Computed values

## a 4-atom Mg cluster on 4H-SiC(0001), with one H on each top Si atom, lowest flat-lying form
r2SCAN+rVV10 results
remark: the flat form may be barely stable, or a saddle
closest Mg···Mg contact within the cluster: 3.03 Å
shortest distance to a surface H atom: 3.09 Å
total Bader charge of the cluster: 0.23 e
Hirshfeld net spin population N↑ − N↓ of the cluster: 0.0 Bohr magnetons
adhesion energy from a single-point free-cluster reference at the supported geometry (positive if bound): 0.62 eV

## 6-atom magnesium nucleus on the clean GaAs(110) surface, most favorable stacked or standing-up configuration
r2SCAN+rVV10 results
closest Mg···Mg contact within the cluster: 2.81 Å
shortest distance to a surface As atom: 2.61 Å
Hirshfeld net spin population N↑ − N↓ of the cluster: 0.0 Bohr magnetons
adhesion energy from a single-point free-cluster reference at the supported geometry (positive if bound): 8.16 eV